First-principles data

## step c-[CH$_{2}$CH$_{2}$CH$_{2}$CHCHCH](ad) → chd(ad) + H(ad) on the (111) facet of Pt, chd: 1,3-cyclohexadiene
r2SCAN+rVV10//rev-vdW-DF2 results
remark: not checked against measurements
energy of reaction with all species adsorbed separately: -0.30 eV

## surface reaction SiF$_{2}$CH$_{3}$_ads → SiFCH$_{3}$_ads + F_ads on NiSi(010) terminated by both Ni and Si atoms (axis convention b < a < c)
optB88-vdW//rev-vdW-DF2 results
remark: not checked against measurements
energy of reaction with all species adsorbed separately: -0.34 eV

## GeSe glass, reaction Ge-Ge + H2S → Ge-SH + H-Ge of one molecule with one Ge-Ge bond, attack at Ge bearing 3 Se and 1 Ge, leaving Ge bearing 2 Se and 2 Ge at 95°, 100° and 168° to the reacting bond, one 2.59 Å bond chosen for low transition-state energy
rev-vdW-DF2 on r2SCAN+rVV10 geometries results
remark: the same calculation in r2SCAN+rVV10 missed its lab check on reaction energies; a learned potential made the glass; other bonds change too
net reaction energy E$_{rxn}$ (reference: molecule in vacuum and empty glass matrix, negative values favorable): 0.53 eV

## bare Nb(110), reaction TiCl4 → TiCl3* + Cl* (dissociative adsorption), 1.23 nm² cell
r2SCAN+rVV10 results
remark: not checked against measurements; a structure isn't fully relaxed
reaction energy from separated reactants to product: -4.38 eV
energy of the product at the best site found, relative to the separated reactants: -4.86 eV

## surface reaction CoH(ads) + H(ads) → Co(ads) + H$_{2}$(ads) on Co/Si-terminated CoSi$_{2}$(110)
rev-vdW-DF2 results
remark: this method puts whole depositions too far uphill
energy of reaction with all species adsorbed separately: 0.00 eV

## the reaction SiClI2* → SiClI* + I* on Sc/Si-terminated ScSi(010) (axes c < a < b)
rev-vdW-DF2 results
remark: not checked against measurements
energy of reaction with all species adsorbed separately: -0.98 eV

## TiF4* + SiI3* → TiF3* + SiFI3* on Ti5Si3(0001) (Si/Ti termination)
r2SCAN+rVV10//rev-vdW-DF2 results
remark: this method puts whole depositions too far uphill; run without spin, with rev-vdW-DF2's change with spin added; the program warned about an electronic state
energy of reaction with all species adsorbed separately: 2.00 eV

## surface dissociation step CHCCCH(ad) → 2 CHC(ad) on rhodium(100)
optB88-vdW//rev-vdW-DF2 results
remark: not checked against measurements
energy of reaction with all species adsorbed separately: -0.21 eV

## reaction SiCl$_{4}$* → SiCl$_{3}$* + Cl* on Ni-terminated δ-Ni$_{2}$Si(100) (axes b < a < c) precovered with 15.3 Si per nm², slab cell with a surface area of 1.05 nm²
optB88-vdW//rev-vdW-DF2 results
remark: not checked against measurements
energy of reaction with all species adsorbed separately: -0.92 eV

## cyclo[C(CH$_{3}$)CH(O)CHCCH]* + O* → cyclo[C(CH$_{3}$)CCCHCH(O)]* + OH* on Ir(100)
r2SCAN+rVV10//rev-vdW-DF2 results
remark: not checked against measurements
energy of reaction with all species adsorbed separately: -0.17 eV

## elementary step CHNH$_{2}$* → NH$_{2}$* + CH* on RuAl(110) with mixed Al/Ru termination
optB88-vdW//rev-vdW-DF2 results
remark: not checked against measurements
energy of reaction with all species adsorbed separately: -0.63 eV

## decomposition of surface-bound CH$_{3}$OH to surface-bound CH$_{2}$OH and H on Ru(0001) with 2.9 coadsorbed PF$_{3}$ per nm², slab cell with a surface area of 1.02 nm²
r2SCAN+rVV10//rev-vdW-DF2 results
remark: not checked against measurements
energy of reaction with all species adsorbed separately: -0.21 eV

## OH-terminated a-SiO$_{2}$, 4.1 OH/nm², etch step (*O)3Si(OH) + HF(g) → (*O)2SiF(OH) + *OH (HF breaking the Si-O back bond, with a neighbouring group of the surface as the proton's relay), Si site, starting Si-O bonds (Å): 1.60, 1.63, 1.64, 1.64, cell 1.45 nm²
ωB97M-V//r2SCAN+rVV10 results
remark: not checked against measurements; one patch of a glass that a learned potential made; one site of one small amorphous model; the surface is metastable, as it has a lower form
reaction energy relative to the separated reactants: 0.10 eV
lowest reaction energy found among the sites, separated reactants to product: -1.64 eV

## reaction HfCp2(NH)* + H* → HfCp(NH)* + CpH* on Hf/N-terminated HfN(100)
RPBE//rev-vdW-DF2 results
remark: this method puts whole depositions too far uphill; an adsorbate's ring lies on the surface, and has nearly left its metal
energy of reaction with all species adsorbed separately: 0.18 eV

## CF$_{4}$(a) → CF$_{3}$(a) + F(a) on the W(110) facet
optB88-vdW//rev-vdW-DF2 results
remark: not checked against measurements
energy of reaction with all species adsorbed separately: -1.77 eV

## decomposition of surface-bound HCOOH to surface-bound COOH and H on Mo(110) with 1.7 coadsorbed (CH$_{3}$)$_{3}$CN per nm², slab cell with a surface area of 1.75 nm²
optB88-vdW//rev-vdW-DF2 results
remark: not checked against measurements
energy of reaction with all species adsorbed separately: -0.46 eV